Relaxed structures from a DFT study of the etch step (*Si)(*SiH)Si(OH)2 + H2O(g) → (*SiH)Si(OH)3 + *SiH (H2O breaking the Si-Si back bond; once the site has reacted with 1 H2O) on Si(110), with one H on each top Si atom

They can include metastable forms, forms that only their symmetry keeps from distorting, and reference structures, such as a clean host or a free molecule. Many lattices were held, and may come from another functional. Learned potentials proposed many of the starting structures, and made any amorphous part.

A slab (26 H, 2 O and 60 Si atoms), relaxed in r2SCAN+rVV10 with the first 24 atoms held:
88
Lattice="11.531 0 0 0 10.8715 0 0 0 25" pbc="T T F"
H 0 0.874 6
H 3.844 0.874 6
H 7.687 0.874 6
H 1.922 3.203 6
H 5.766 3.203 6
H 9.609 3.203 6
H 0 6.309 6
H 3.844 6.309 6
H 7.687 6.309 6
H 1.922 8.639 6
H 5.766 8.639 6
H 9.609 8.639 6
Si 0 0 7.214
Si 3.844 0 7.214
Si 7.687 0 7.214
Si 1.922 4.077 7.214
Si 5.766 4.077 7.214
Si 9.609 4.077 7.214
Si 0 5.436 7.214
Si 3.844 5.436 7.214
Si 7.687 5.436 7.214
Si 1.922 9.513 7.214
Si 5.766 9.513 7.214
Si 9.609 9.513 7.214
Si 0.017 1.372 9.113
Si 3.847 1.361 9.136
Si 7.676 1.367 9.121
Si 1.933 2.725 9.127
Si 9.61 2.703 9.115
Si 0 6.793 9.12
Si 3.846 6.786 9.137
Si 7.68 6.793 9.122
Si 1.924 8.149 9.123
Si 5.759 8.155 9.124
Si 9.608 8.153 9.123
Si 5.763 2.73 9.155
Si 0.022 0.031 11.032
Si 7.671 0.018 11.04
Si 9.607 4.054 11.028
Si 7.693 5.41 11.024
Si 11.527 5.407 11.016
Si 1.927 9.509 11.036
Si 5.749 9.528 11.03
Si 9.623 9.582 10.988
Si 3.83 0.014 11.067
Si 1.929 4.059 11.063
Si 5.76 4.056 11.122
Si 3.848 5.416 11.057
Si 7.764 6.892 12.824
Si 11.511 6.808 12.882
Si 1.933 8.092 12.91
Si 5.786 8.132 12.909
Si 9.661 8.242 12.877
Si 3.822 1.321 13.037
Si 7.662 1.344 12.987
Si 11.529 1.379 12.965
Si 1.917 2.732 13.014
Si 9.577 2.711 12.959
Si 3.878 6.749 12.984
Si 5.743 2.7 13.085
Si 9.568 4.146 14.816
Si 11.473 5.499 14.805
Si 1.875 9.409 14.821
Si 5.804 9.428 14.842
Si 9.641 9.53 14.842
Si 0.03 10.856 14.846
Si 1.831 4.153 14.895
Si 7.927 5.816 14.855
Si 3.826 10.67 14.864
Si 7.691 10.82 14.874
Si 3.802 5.447 14.954
H 6.519 5.441 15.164
Si 5.272 3.611 15.265
H 8.306 6.763 15.939
O 4.095 2.699 15.978
H 11.428 6.378 16.013
H 1.825 8.542 16.037
H 5.827 8.529 16.036
H 9.687 8.638 16.036
H 0.075 0.827 16.08
H 7.67 0.798 16.102
H 1.634 3.344 16.127
H 9.523 3.34 16.079
H 3.773 6.369 16.13
H 3.77 0.365 16.241
H 7.366 3.572 16.19
O 6.45 3.358 16.393
H 4.409 1.966 16.519

A slab (28 H, 3 O and 60 Si atoms), relaxed in r2SCAN+rVV10 with the first 24 atoms held:
91
Lattice="11.531 0 0 0 10.8715 0 0 0 27.5" pbc="T T F"
H 0 0.874 6
H 3.844 0.874 6
H 7.687 0.874 6
H 1.922 3.203 6
H 5.766 3.203 6
H 9.609 3.203 6
H 0 6.309 6
H 3.844 6.309 6
H 7.687 6.309 6
H 1.922 8.639 6
H 5.766 8.639 6
H 9.609 8.639 6
Si 0 0 7.214
Si 3.844 0 7.214
Si 7.687 0 7.214
Si 1.922 4.077 7.214
Si 5.766 4.077 7.214
Si 9.609 4.077 7.214
Si 0 5.436 7.214
Si 3.844 5.436 7.214
Si 7.687 5.436 7.214
Si 1.922 9.513 7.214
Si 5.766 9.513 7.214
Si 9.609 9.513 7.214
Si 3.855 1.365 9.122
Si 7.684 1.361 9.136
Si 11.513 1.374 9.112
Si 1.922 2.702 9.114
Si 9.596 2.725 9.126
Si 0.001 6.792 9.12
Si 3.853 6.793 9.12
Si 7.686 6.785 9.137
Si 9.608 8.148 9.121
Si 1.924 8.153 9.121
Si 5.773 8.155 9.124
Si 5.767 2.73 9.156
Si 3.86 0.016 11.041
Si 11.507 0.034 11.03
Si 1.928 4.055 11.025
Si 0.006 5.403 11.014
Si 3.843 5.413 11.021
Si 5.784 9.53 11.03
Si 9.605 9.507 11.033
Si 1.904 9.585 10.985
Si 7.703 0.015 11.067
Si 5.772 4.054 11.126
Si 9.603 4.058 11.063
Si 7.683 5.415 11.057
Si 3.766 6.911 12.808
Si 0.019 6.797 12.883
Si 5.751 8.141 12.914
Si 9.601 8.083 12.902
Si 1.862 8.243 12.872
Si 3.87 1.347 12.985
Si 7.715 1.318 13.039
Si 0.003 1.379 12.967
Si 1.953 2.711 12.956
Si 9.614 2.733 13.015
Si 7.651 6.746 12.984
Si 5.791 2.698 13.091
Si 1.962 4.15 14.811
Si 0.05 5.493 14.813
Si 3.61 5.819 14.823
Si 5.753 9.445 14.847
Si 9.665 9.397 14.808
Si 1.897 9.524 14.838
Si 11.507 10.849 14.844
Si 9.69 4.144 14.904
Si 7.735 10.686 14.876
Si 3.846 10.814 14.865
Si 7.722 5.439 14.954
H 5.025 5.414 15.069
Si 6.256 3.603 15.274
H 3.287 6.751 15.938
O 7.368 2.642 15.994
H 0.102 6.375 16.018
H 5.716 8.547 16.044
H 9.723 8.529 16.023
H 1.86 8.628 16.03
H 3.843 0.797 16.095
H 11.459 0.817 16.08
H 2.029 3.348 16.077
H 9.861 3.326 16.133
H 7.748 6.361 16.131
H 7.838 0.383 16.239
H 4.145 3.714 16.184
O 5.039 3.429 16.404
H 7.042 2.084 16.737
H 5.373 2.065 17.736
H 5.685 0.57 17.893
O 6.051 1.445 18.056

A slab (28 H, 3 O and 60 Si atoms), relaxed in r2SCAN+rVV10 with the first 24 atoms held:
91
Lattice="11.531 0 0 0 10.8715 0 0 0 27.5" pbc="T T F"
H 0 0.874 6
H 3.844 0.874 6
H 7.687 0.874 6
H 1.922 3.203 6
H 5.766 3.203 6
H 9.609 3.203 6
H 0 6.309 6
H 3.844 6.309 6
H 7.687 6.309 6
H 1.922 8.639 6
H 5.766 8.639 6
H 9.609 8.639 6
Si 0 0 7.214
Si 3.844 0 7.214
Si 7.687 0 7.214
Si 1.922 4.077 7.214
Si 5.766 4.077 7.214
Si 9.609 4.077 7.214
Si 0 5.436 7.214
Si 3.844 5.436 7.214
Si 7.687 5.436 7.214
Si 1.922 9.513 7.214
Si 5.766 9.513 7.214
Si 9.609 9.513 7.214
Si 3.857 1.366 9.126
Si 7.675 1.361 9.137
Si 11.52 1.376 9.108
Si 1.927 2.706 9.119
Si 9.596 2.714 9.117
Si 0.002 6.794 9.121
Si 3.854 6.788 9.125
Si 7.684 6.787 9.126
Si 1.93 8.153 9.121
Si 5.77 8.156 9.124
Si 9.605 8.151 9.121
Si 5.765 2.736 9.169
Si 11.516 0.032 11.02
Si 1.931 4.05 11.041
Si 9.602 4.044 11.047
Si 0.001 5.39 11.005
Si 3.849 5.406 11.03
Si 7.681 5.399 11.024
Si 5.777 9.533 11.03
Si 9.6 9.536 11.017
Si 1.915 9.584 10.986
Si 3.864 0.034 11.061
Si 7.687 0.032 11.082
Si 5.77 4.039 11.163
Si 3.77 6.889 12.833
Si 7.682 6.761 12.911
Si 11.523 6.796 12.86
Si 5.766 8.119 12.897
Si 9.603 8.116 12.873
Si 1.856 8.208 12.85
Si 0.009 1.362 12.961
Si 3.903 1.379 13.013
Si 1.946 2.703 12.98
Si 9.612 2.705 12.991
Si 7.685 1.342 13.062
Si 5.811 2.782 13.213
H 4.945 5.031 14.719
Si 1.876 4.141 14.836
Si 9.667 4.14 14.844
Si 0.003 5.504 14.791
Si 3.601 5.692 14.799
Si 5.8 9.405 14.836
Si 9.66 9.399 14.805
Si 1.883 9.465 14.816
Si 3.855 10.706 14.801
Si 11.518 10.828 14.838
Si 7.771 5.488 14.864
Si 7.744 10.708 14.895
Si 6.152 3.859 15.497
H 4.366 1.956 15.984
O 7.07 2.574 16.025
O 4.441 2.933 16.048
H 0.023 6.381 16.002
H 7.953 6.479 15.982
H 3.624 6.553 16.014
H 5.743 8.508 16.033
H 9.724 8.522 16.013
H 1.88 8.561 16.005
H 3.834 0.556 16.129
H 11.498 0.792 16.079
H 9.754 3.331 16.099
H 1.823 3.371 16.113
H 7.839 0.419 16.255
H 7.514 2.727 16.866
H 4.341 3.193 16.977
O 5.797 4.611 16.996
H 6.041 5.539 17.042

A slab (28 H, 3 O and 60 Si atoms), relaxed in r2SCAN+rVV10 with the first 24 atoms held:
91
Lattice="11.531 0 0 0 10.8715 0 0 0 27.5" pbc="T T F"
H 0 0.874 6
H 3.844 0.874 6
H 7.687 0.874 6
H 1.922 3.203 6
H 5.766 3.203 6
H 9.609 3.203 6
H 0 6.309 6
H 3.844 6.309 6
H 7.687 6.309 6
H 1.922 8.639 6
H 5.766 8.639 6
H 9.609 8.639 6
Si 0 0 7.214
Si 3.844 0 7.214
Si 7.687 0 7.214
Si 1.922 4.077 7.214
Si 5.766 4.077 7.214
Si 9.609 4.077 7.214
Si 0 5.436 7.214
Si 3.844 5.436 7.214
Si 7.687 5.436 7.214
Si 1.922 9.513 7.214
Si 5.766 9.513 7.214
Si 9.609 9.513 7.214
Si 3.857 1.365 9.128
Si 7.674 1.362 9.135
Si 11.519 1.374 9.108
Si 1.926 2.705 9.118
Si 9.596 2.713 9.113
Si 0.003 6.796 9.121
Si 3.854 6.789 9.121
Si 7.684 6.786 9.128
Si 1.931 8.154 9.121
Si 5.77 8.156 9.123
Si 9.605 8.151 9.123
Si 5.764 2.738 9.173
Si 11.515 0.025 11.017
Si 9.602 4.05 11.036
Si 1.932 4.05 11.038
Si 0.003 5.393 11.006
Si 3.849 5.406 11.021
Si 7.677 5.399 11.029
Si 5.777 9.529 11.03
Si 9.597 9.529 11.025
Si 1.916 9.585 10.986
Si 3.867 0.036 11.066
Si 7.685 0.029 11.076
Si 5.768 4.036 11.172
Si 3.761 6.889 12.819
Si 7.671 6.752 12.925
Si 11.521 6.794 12.868
Si 5.758 8.117 12.899
Si 9.596 8.111 12.887
Si 1.853 8.211 12.852
Si 7.676 1.349 13.045
Si 0.017 1.357 12.952
Si 3.916 1.387 13.017
Si 1.953 2.702 12.974
Si 9.617 2.692 12.96
Si 5.816 2.801 13.244
H 4.947 5.007 14.644
Si 1.897 4.133 14.834
Si 9.686 4.134 14.8
Si 0.024 5.494 14.799
Si 3.619 5.685 14.777
Si 5.792 9.411 14.833
Si 9.654 9.412 14.81
Si 1.883 9.471 14.817
Si 3.853 10.719 14.806
Si 11.518 10.833 14.835
Si 7.787 5.471 14.881
Si 7.735 10.719 14.875
Si 6.152 3.887 15.595
H 4.493 1.946 16.049
H 9.738 3.295 16.048
H 0.012 6.359 16.017
H 8.023 6.459 15.992
H 3.64 6.559 15.979
H 5.75 8.516 16.032
H 9.712 8.546 16.025
H 1.875 8.568 16.007
H 3.835 0.572 16.133
H 11.497 0.805 16.07
O 4.528 2.926 16.113
H 1.861 3.357 16.109
H 7.804 0.483 16.213
O 7.018 2.635 16.262
H 7.973 2.751 16.316
H 4.386 3.188 17.038
O 5.653 4.772 16.965
H 6.014 5.659 17.026

A slab (28 H, 3 O and 60 Si atoms), relaxed in r2SCAN+rVV10 with the first 24 atoms held:
91
Lattice="11.531 0 0 0 10.8715 0 0 0 27.5" pbc="T T F"
H 0 0.874 6
H 3.844 0.874 6
H 7.687 0.874 6
H 1.922 3.203 6
H 5.766 3.203 6
H 9.609 3.203 6
H 0 6.309 6
H 3.844 6.309 6
H 7.687 6.309 6
H 1.922 8.639 6
H 5.766 8.639 6
H 9.609 8.639 6
Si 0 0 7.214
Si 3.844 0 7.214
Si 7.687 0 7.214
Si 1.922 4.077 7.214
Si 5.766 4.077 7.214
Si 9.609 4.077 7.214
Si 0 5.436 7.214
Si 3.844 5.436 7.214
Si 7.687 5.436 7.214
Si 1.922 9.513 7.214
Si 5.766 9.513 7.214
Si 9.609 9.513 7.214
Si 3.845 1.359 9.125
Si 7.69 1.359 9.124
Si 11.523 1.364 9.122
Si 1.92 2.716 9.125
Si 5.766 2.716 9.121
Si 9.605 2.725 9.125
Si 0 6.793 9.125
Si 3.846 6.799 9.121
Si 7.689 6.789 9.145
Si 5.771 8.149 9.123
Si 9.611 8.149 9.129
Si 1.919 8.151 9.122
Si 11.523 0.007 11.036
Si 1.922 4.086 11.035
Si 5.766 4.084 11.031
Si 9.606 4.084 11.042
Si 3.841 5.44 11.036
Si 11.528 5.442 11.048
Si 1.909 9.527 11.024
Si 5.778 9.504 11.04
Si 3.849 10.855 11.031
Si 7.702 10.854 11.029
Si 7.684 5.439 11.085
Si 9.615 9.492 11.057
Si 3.849 1.336 12.945
Si 7.713 1.331 12.943
Si 0.012 1.381 12.942
Si 1.949 2.717 12.94
Si 5.787 2.656 12.888
Si 9.611 2.721 12.947
Si 3.814 6.854 12.913
Si 1.887 8.189 12.944
Si 7.651 6.758 13.046
Si 11.522 6.791 12.976
Si 9.583 8.137 12.992
Si 5.764 8.162 12.972
H 5.827 3.509 14.112
Si 0.004 0.031 14.85
Si 7.694 -0.001 14.875
Si 1.967 4.064 14.855
Si 9.657 4.063 14.861
Si 0.045 5.385 14.861
Si 3.681 5.638 14.892
Si 1.91 9.547 14.863
Si 5.77 9.528 14.879
Si 9.627 9.55 14.877
Si 3.847 10.866 14.872
Si 7.981 5.674 15.14
H 5.018 5.066 15.172
H 8.756 6.755 15.827
H 9.693 3.154 16.049
H 3.413 6.594 16.013
H 0.007 0.903 16.064
H 3.853 0.895 16.066
H 7.677 0.899 16.067
H 2.005 3.216 16.084
H 5.601 3.2 16.074
H 0.044 6.237 16.087
H 5.773 8.645 16.087
H 1.883 8.677 16.076
H 9.68 8.745 16.13
O 6.166 3.371 16.832
Si 6.795 4.873 17.021
H 5.128 6.385 17.171
O 5.815 5.978 17.706
H 8.423 3.851 18.141
O 7.99 4.707 18.12

A slab (28 H, 3 O and 60 Si atoms), relaxed in r2SCAN+rVV10 with the first 24 atoms held:
91
Lattice="11.531 0 0 0 10.8715 0 0 0 27.5" pbc="T T F"
H 0 0.874 6
H 3.844 0.874 6
H 7.687 0.874 6
H 1.922 3.203 6
H 5.766 3.203 6
H 9.609 3.203 6
H 0 6.309 6
H 3.844 6.309 6
H 7.687 6.309 6
H 1.922 8.639 6
H 5.766 8.639 6
H 9.609 8.639 6
Si 0 0 7.214
Si 3.844 0 7.214
Si 7.687 0 7.214
Si 1.922 4.077 7.214
Si 5.766 4.077 7.214
Si 9.609 4.077 7.214
Si 0 5.436 7.214
Si 3.844 5.436 7.214
Si 7.687 5.436 7.214
Si 1.922 9.513 7.214
Si 5.766 9.513 7.214
Si 9.609 9.513 7.214
Si 3.846 1.359 9.125
Si 7.69 1.359 9.125
Si 11.524 1.365 9.122
Si 1.921 2.716 9.126
Si 5.767 2.717 9.121
Si 9.605 2.724 9.125
Si 0 6.792 9.125
Si 3.846 6.799 9.121
Si 7.69 6.789 9.145
Si 5.772 8.149 9.123
Si 9.612 8.149 9.128
Si 1.919 8.15 9.121
Si 11.524 0.007 11.035
Si 1.924 4.086 11.035
Si 5.767 4.085 11.03
Si 9.607 4.084 11.042
Si 3.843 5.442 11.037
Si 11.53 5.442 11.048
Si 1.909 9.526 11.023
Si 5.778 9.504 11.04
Si 3.85 10.855 11.03
Si 7.702 10.853 11.029
Si 7.686 5.44 11.085
Si 9.617 9.492 11.056
Si 3.849 1.333 12.946
Si 7.716 1.331 12.943
Si 0.014 1.382 12.941
Si 1.951 2.717 12.939
Si 5.787 2.652 12.883
Si 9.613 2.721 12.948
Si 3.816 6.853 12.916
Si 1.889 8.189 12.945
Si 7.654 6.762 13.046
Si 11.523 6.792 12.976
Si 9.585 8.139 12.992
Si 5.765 8.163 12.973
H 5.82 3.508 14.108
Si 0.009 0.034 14.85
Si 7.696 -0.001 14.873
Si 1.969 4.061 14.855
Si 9.66 4.066 14.86
Si 0.05 5.385 14.861
Si 3.686 5.633 14.892
Si 1.913 9.546 14.865
Si 5.773 9.529 14.881
Si 9.631 9.555 14.877
Si 3.849 10.866 14.874
Si 7.989 5.684 15.141
H 5.021 5.059 15.175
H 8.772 6.763 15.82
H 5.805 3.158 15.974
H 3.416 6.586 16.015
H 0.013 0.906 16.063
H 3.853 0.895 16.068
H 7.679 0.899 16.065
H 2.004 3.214 16.083
H 9.689 3.16 16.05
H 0.049 6.236 16.088
H 5.778 8.646 16.088
H 1.887 8.677 16.078
H 9.683 8.753 16.132
O 6.186 3.382 16.829
Si 6.808 4.885 17.027
H 5.059 6.293 17.191
O 5.805 5.973 17.706
O 7.994 4.754 18.14
H 8.465 3.917 18.154

A slab (28 H, 3 O and 60 Si atoms), relaxed in r2SCAN+rVV10 with the first 24 atoms held:
91
Lattice="11.531 0 0 0 10.8715 0 0 0 27.5" pbc="T T F"
H 0 0.874 6
H 3.844 0.874 6
H 7.687 0.874 6
H 1.922 3.203 6
H 5.766 3.203 6
H 9.609 3.203 6
H 0 6.309 6
H 3.844 6.309 6
H 7.687 6.309 6
H 1.922 8.639 6
H 5.766 8.639 6
H 9.609 8.639 6
Si 0 0 7.214
Si 3.844 0 7.214
Si 7.687 0 7.214
Si 1.922 4.077 7.214
Si 5.766 4.077 7.214
Si 9.609 4.077 7.214
Si 0 5.436 7.214
Si 3.844 5.436 7.214
Si 7.687 5.436 7.214
Si 1.922 9.513 7.214
Si 5.766 9.513 7.214
Si 9.609 9.513 7.214
Si 3.853 1.365 9.124
Si 7.68 1.363 9.132
Si 11.515 1.376 9.111
Si 1.923 2.708 9.119
Si 9.595 2.723 9.119
Si 0.006 6.792 9.12
Si 3.854 6.788 9.122
Si 7.684 6.785 9.136
Si 9.611 8.142 9.117
Si 1.928 8.153 9.122
Si 5.77 8.154 9.124
Si 5.762 2.735 9.163
Si 3.859 0.021 11.047
Si 11.509 0.028 11.023
Si 1.934 4.06 11.035
Si 9.605 4.065 11.043
Si 0.011 5.406 11.017
Si 3.843 5.431 11.04
Si 5.776 9.524 11.033
Si 9.61 9.5 11.027
Si 1.905 9.582 10.987
Si 7.703 10.867 11.045
Si 5.768 4.054 11.141
Si 7.678 5.416 11.056
Si 3.74 6.923 12.842
Si 0.006 6.795 12.894
Si 9.593 8.087 12.905
Si 1.848 8.25 12.882
Si 5.736 8.152 12.932
Si 7.727 1.299 13.004
Si 0.021 1.361 12.964
Si 3.878 1.351 12.994
Si 1.954 2.712 12.965
Si 9.625 2.708 12.966
Si 7.64 6.76 12.975
Si 5.824 2.678 13.101
H 5.035 4.997 14.314
Si 3.735 5.615 14.74
Si 1.959 4.118 14.844
Si 9.678 4.15 14.822
Si 0.06 5.472 14.819
Si 9.67 9.401 14.815
Si 7.718 5.442 14.931
Si 1.918 9.519 14.852
Si 5.759 9.469 14.865
Si 7.748 10.701 14.861
Si 3.854 10.836 14.886
Si 11.521 10.838 14.854
Si 6.148 3.699 15.26
H 9.738 3.274 16.045
H 0.038 6.343 16.032
H 3.95 6.414 15.973
H 9.71 8.533 16.032
H 1.899 8.586 16.02
H 3.85 0.826 16.105
H 11.454 0.82 16.08
H 7.98 2.578 16.081
H 1.972 3.311 16.097
H 7.816 6.344 16.12
H 5.748 8.573 16.061
H 7.863 0.508 16.178
O 7.035 2.669 16.249
O 4.818 3.781 16.235
H 4.842 3.198 17.028
H 6.136 1.96 17.735
O 5.287 1.952 18.215
H 5.491 2.237 19.111

A slab (28 H, 3 O and 60 Si atoms), relaxed in r2SCAN+rVV10 with the first 24 atoms held:
91
Lattice="11.531 0 0 0 10.8715 0 0 0 27.5" pbc="T T F"
H 0 0.874 6
H 3.844 0.874 6
H 7.687 0.874 6
H 1.922 3.203 6
H 5.766 3.203 6
H 9.609 3.203 6
H 0 6.309 6
H 3.844 6.309 6
H 7.687 6.309 6
H 1.922 8.639 6
H 5.766 8.639 6
H 9.609 8.639 6
Si 0 0 7.214
Si 3.844 0 7.214
Si 7.687 0 7.214
Si 1.922 4.077 7.214
Si 5.766 4.077 7.214
Si 9.609 4.077 7.214
Si 0 5.436 7.214
Si 3.844 5.436 7.214
Si 7.687 5.436 7.214
Si 1.922 9.513 7.214
Si 5.766 9.513 7.214
Si 9.609 9.513 7.214
Si 3.854 1.365 9.122
Si 7.684 1.361 9.135
Si 11.513 1.374 9.112
Si 1.922 2.703 9.114
Si 9.597 2.725 9.126
Si 0.001 6.792 9.12
Si 3.852 6.793 9.122
Si 7.685 6.786 9.136
Si 9.609 8.148 9.12
Si 1.923 8.153 9.122
Si 5.772 8.155 9.124
Si 5.767 2.729 9.156
Si 3.857 0.016 11.04
Si 11.507 0.034 11.031
Si 1.928 4.056 11.026
Si 0.006 5.403 11.014
Si 3.843 5.413 11.026
Si 5.782 9.529 11.03
Si 9.605 9.507 11.032
Si 1.903 9.582 10.987
Si 7.703 0.012 11.064
Si 5.772 4.054 11.124
Si 9.602 4.06 11.061
Si 7.682 5.416 11.056
Si 3.77 6.904 12.821
Si 0.018 6.798 12.883
Si 5.751 8.142 12.916
Si 9.6 8.083 12.901
Si 1.865 8.24 12.876
Si 3.868 1.346 12.984
Si 7.717 1.315 13.035
Si 0.002 1.384 12.964
Si 1.954 2.716 12.96
Si 9.612 2.735 13.011
Si 7.65 6.747 12.984
Si 5.792 2.692 13.082
Si 1.957 4.154 14.816
Si 0.041 5.492 14.812
Si 5.751 9.448 14.849
Si 9.664 9.399 14.806
Si 1.889 9.531 14.838
Si 11.501 10.856 14.84
Si 9.68 4.145 14.902
Si 3.582 5.85 14.858
Si 7.734 10.687 14.875
Si 3.843 10.816 14.866
Si 7.708 5.436 14.952
H 4.986 5.509 15.22
Si 6.253 3.59 15.264
H 3.151 6.802 15.916
O 7.365 2.645 16.001
H 0.091 6.377 16.015
H 5.715 8.549 16.045
H 9.722 8.532 16.022
H 1.839 8.648 16.038
H 3.839 0.8 16.094
H 11.451 0.823 16.076
H 2.017 3.347 16.079
H 9.857 3.325 16.129
H 4.132 3.7 16.143
H 7.73 6.354 16.131
H 7.845 0.389 16.235
O 5.021 3.405 16.372
H 7.036 2.085 16.741
H 5.338 2.035 17.704
H 5.695 0.556 17.933
O 6.032 1.449 18.052

A slab (28 H, 3 O and 60 Si atoms), relaxed in r2SCAN+rVV10 with the first 24 atoms held:
91
Lattice="11.531 0 0 0 10.8715 0 0 0 27.5" pbc="T T F"
H 0 0.874 6
H 3.844 0.874 6
H 7.687 0.874 6
H 1.922 3.203 6
H 5.766 3.203 6
H 9.609 3.203 6
H 0 6.309 6
H 3.844 6.309 6
H 7.687 6.309 6
H 1.922 8.639 6
H 5.766 8.639 6
H 9.609 8.639 6
Si 0 0 7.214
Si 3.844 0 7.214
Si 7.687 0 7.214
Si 1.922 4.077 7.214
Si 5.766 4.077 7.214
Si 9.609 4.077 7.214
Si 0 5.436 7.214
Si 3.844 5.436 7.214
Si 7.687 5.436 7.214
Si 1.922 9.513 7.214
Si 5.766 9.513 7.214
Si 9.609 9.513 7.214
Si 3.853 1.366 9.124
Si 7.68 1.363 9.131
Si 11.515 1.377 9.111
Si 1.923 2.708 9.119
Si 9.596 2.723 9.119
Si 0.006 6.792 9.12
Si 3.854 6.788 9.123
Si 7.685 6.785 9.136
Si 9.611 8.142 9.117
Si 1.929 8.152 9.121
Si 5.77 8.154 9.124
Si 5.763 2.735 9.163
Si 3.859 0.021 11.048
Si 11.509 0.029 11.024
Si 1.934 4.06 11.034
Si 9.605 4.065 11.044
Si 0.01 5.406 11.017
Si 3.842 5.431 11.041
Si 5.776 9.525 11.034
Si 9.611 9.501 11.027
Si 1.905 9.582 10.986
Si 7.704 10.867 11.045
Si 5.769 4.055 11.14
Si 7.679 5.416 11.055
Si 3.737 6.92 12.846
Si 0.004 6.793 12.895
Si 5.734 8.146 12.928
Si 9.593 8.089 12.906
Si 1.845 8.247 12.878
Si 7.729 1.302 13.001
Si 0.021 1.363 12.963
Si 3.879 1.357 12.992
Si 1.954 2.716 12.966
Si 9.627 2.711 12.968
Si 7.642 6.76 12.974
Si 5.827 2.68 13.101
H 5.047 5.015 14.311
Si 3.743 5.614 14.747
Si 1.963 4.12 14.847
Si 9.681 4.153 14.825
Si 0.064 5.474 14.822
Si 9.668 9.402 14.817
Si 1.912 9.515 14.848
Si 7.722 5.444 14.931
Si 5.763 9.467 14.859
Si 7.748 10.704 14.859
Si 3.852 10.827 14.873
Si 11.52 10.841 14.854
Si 6.156 3.697 15.26
H 9.734 3.28 16.05
H 0.041 6.348 16.033
H 3.956 6.413 15.979
H 9.707 8.536 16.034
H 1.895 8.583 16.015
H 3.845 0.818 16.096
H 11.458 0.822 16.082
H 7.992 2.612 16.108
H 1.971 3.308 16.096
H 7.818 6.349 16.118
H 5.746 8.58 16.062
H 7.851 0.512 16.176
O 7.039 2.666 16.244
O 4.816 3.779 16.219
H 4.846 3.214 17.029
H 6.106 1.955 17.757
H 4.815 1.222 18.167
O 5.28 2.059 18.261

A slab (28 H, 3 O and 60 Si atoms), relaxed in r2SCAN+rVV10 with the first 24 atoms held:
91
Lattice="11.531 0 0 0 10.8715 0 0 0 27.5" pbc="T T F"
H 0 0.874 6
H 3.844 0.874 6
H 7.687 0.874 6
H 1.922 3.203 6
H 5.766 3.203 6
H 9.609 3.203 6
H 0 6.309 6
H 3.844 6.309 6
H 7.687 6.309 6
H 1.922 8.639 6
H 5.766 8.639 6
H 9.609 8.639 6
Si 0 0 7.214
Si 3.844 0 7.214
Si 7.687 0 7.214
Si 1.922 4.077 7.214
Si 5.766 4.077 7.214
Si 9.609 4.077 7.214
Si 0 5.436 7.214
Si 3.844 5.436 7.214
Si 7.687 5.436 7.214
Si 1.922 9.513 7.214
Si 5.766 9.513 7.214
Si 9.609 9.513 7.214
Si 3.855 1.365 9.122
Si 7.683 1.361 9.139
Si 11.514 1.377 9.11
Si 1.925 2.705 9.114
Si 9.596 2.725 9.125
Si 0.002 6.791 9.121
Si 3.853 6.793 9.117
Si 7.685 6.783 9.136
Si 9.608 8.145 9.117
Si 1.924 8.153 9.122
Si 5.774 8.154 9.125
Si 5.766 2.732 9.161
Si 3.861 0.02 11.044
Si 11.505 0.032 11.022
Si 1.93 4.053 11.029
Si 0.009 5.4 11.016
Si 3.841 5.422 11.023
Si 5.784 9.532 11.029
Si 9.608 9.506 11.025
Si 1.903 9.587 10.983
Si 7.705 0.012 11.071
Si 5.768 4.054 11.137
Si 9.606 4.054 11.064
Si 7.683 5.409 11.053
Si 3.757 6.952 12.793
Si 0.021 6.785 12.893
Si 9.613 8.085 12.892
Si 5.76 8.158 12.924
Si 1.849 8.257 12.879
Si 3.869 1.344 12.993
Si 0.003 1.353 12.97
Si 1.941 2.694 12.952
Si 9.615 2.711 13.006
Si 7.661 6.763 12.961
Si 7.717 1.301 13.054
Si 5.799 2.688 13.101
H 4.998 5.005 14.431
Si 3.665 5.647 14.67
Si 1.943 4.095 14.828
Si 0.057 5.469 14.823
Si 9.675 9.38 14.809
Si 9.686 4.136 14.883
Si 7.757 5.467 14.925
Si 1.924 9.52 14.853
Si 5.767 9.456 14.866
Si 7.757 10.684 14.91
Si 3.865 10.829 14.885
Si 11.52 10.828 14.858
Si 6.216 3.713 15.241
O 7.144 2.482 15.849
H 0.088 6.352 16.028
H 3.849 6.383 15.962
H 5.72 8.539 16.046
H 9.735 8.499 16.015
H 1.909 8.579 16.015
H 3.862 0.823 16.102
H 11.455 0.809 16.084
H 2.042 3.315 16.094
H 9.769 3.311 16.124
H 7.798 6.386 16.106
H 7.903 0.36 16.281
O 5.189 3.838 16.561
H 4.751 4.685 16.701
H 7.275 2.475 16.803
H 4.026 2.78 17.694
O 3.299 2.456 18.247
H 3.691 2.319 19.114
